gas-phase EI fragmentation InCl$_{2}$(OCH$_{2}$CF$_{3}$) + e⁻ → [InCl(OCH$_{2}$CF$_{3}$)]⁺ + Cl + 2e⁻ by r2SCAN-D4//ωB97X-D3(BJ) (remark: not checked against measurements) → thermochemical threshold energy at 0 K 11.43 eV
amorphous In-Ga-Zn oxide (In:Ga:Zn = 10:1:1), In atom (bonded to 5 O and 1 H; to 5 O without the defect; 2.13 Å from the defect) at an O vacancy holding two H (charge +2; as one H on metal and a hydroxyl; the missing O was bonded to 4 In; nearest metals In at 2.1 Å, In at 2.2 Å, In at 2.3 Å, In at 2.3 Å and In at 3.4 Å) by LAK on r2SCAN geometries (remark: such values missed their lab check, which had only other elements; a learned potential made the glass) → quadrupole coupling C_Q of ¹¹⁵In 255 MHz
amorphous SiO2 with 4.1 OH per nm², reaction O-H* + MoOCl4 → O-MoOCl3* + HCl at a full inhibitor layer of acetic acid (bound by AcOH + OH* → C2H3O2* + H2O; 3.4 per nm²), 1.45 nm² cell by HSE06-D3(BJ)//r2SCAN+rVV10 (remark: not checked against measurements; one patch of a glass that a learned potential made; the separated products may be too high; the slab has a lower form) → reaction energy (from the separated reactants to the separated products) 0.60 eV
bare TiN(100) versus amorphous SiO2 with 4.1 OH per nm², initial uptake of tricarbonyl(trimethylenemethane)ruthenium after the inhibitor hexanethiol (100 Pa; a layer with a one-molecule gap in each cell wherever it stays), precursor at 10 Pa by transition-state theory on optB88-vdW//r2SCAN+rVV10 (no better than guessing on published processes) (remark: r2SCAN+rVV10 missed its lab check on sticking probabilities; first steps on ideal surfaces, not a film's selectivity; one patch of a glass that a learned potential made; the limits are for a further step that takes 1 s or no time; the reference surface relaxed to a lower form; the slab has a lower form; this approach missed its lab check on selectivity; uptake on TiN(100) is rough) → lower limit of log10 of the uptake rate on TiN(100) over that on SiO2 (150 °C) -29.8, lower limit of log10 of the uptake rate on TiN(100) over that on SiO2 (250 °C) -24.4, lower limit of log10 of the uptake rate on TiN(100) over that on SiO2 (350 °C) -20.6, upper limit of log10 of the uptake rate on TiN(100) over that on SiO2 (150 °C) -22.1, upper limit of log10 of the uptake rate on TiN(100) over that on SiO2 (250 °C) -15.9, upper limit of log10 of the uptake rate on TiN(100) over that on SiO2 (350 °C) -11.4
GaMe3 adsorbed on fluorinated rutile SnO2(110), with 4.7 terminal F and 4.7 bridging F per nm², coverage 0.78 per nm², intact by r2SCAN+rVV10 (remark: partly dissociated, with a bond stretched by over 18%; the gap nearly closes, so it's sensitive to the cell and method; at best metastable, as a reacted form is lower in r2SCAN+rVV10) → nonlocal dispersion term of the adsorption energy -0.32 eV
polar orthorhombic (Pca21) HfO2 with Si on 6.25% of the cation sites, (001) film at 0% biaxial strain, one quasi-random Hf30Si2O64 cell, uniform polarization reversal through the tetragonal structure by HSE06 on r2SCAN+rVV10 geometries (remark: the tetragonal structure is distorted) → calculated band gap (at the transition state) 6.0 eV
gas-phase reaction BH2(NHMe) → BH + MeNH2 by transition-state theory on PBE0-D3(BJ) (remark: not checked against measurements; the saddle lies below the separated products) → log10 of the high-pressure rate constant in s⁻¹ (200 °C) -40.5, log10 of the high-pressure rate constant in s⁻¹ (300 °C) -30.4, log10 of the high-pressure rate constant in s⁻¹ (400 °C) -23.2
W(110) (clean surface), reaction [CH2O]* + Hf(NEtMe)4 → NEtMe* + [CH2O]Hf(NEtMe)3* (Hf(NEtMe)4 = tetrakis(ethylmethylamido)hafnium) at a full inhibitor layer of trimethoxy(propyl)silane (bound by Si(nPr)(OMe)3 → SiC5H13O2* + CH2O* + ½ H2; 2.0 per nm²), in-plane cell area 1.48 nm², pressure of the gas 10 Pa by transition-state theory on r2SCAN+rVV10 (remark: not checked against measurements; other bonds change too; the product can fall back, so it assumes a further step that takes 1 s; with estimated vibrations) → log10 of the net rate per site in s⁻¹, ignoring competing reactions (150 °C) -20.0, log10 of the net rate per site in s⁻¹, ignoring competing reactions (250 °C) -19.0, log10 of the net rate per site in s⁻¹, ignoring competing reactions (350 °C) -19.2